When trigonal Ni2PtSb6 [P-31m] is calculated with DFT-r2SCAN, the shear modulus is 66.0 GPa, the Young's modulus is 163 GPa, the Poisson ratio is 0.23, the density is 8.73 g/cm³, the hydrostatic bulk modulus is 100 GPa and the universal anisotropy index is 0.35.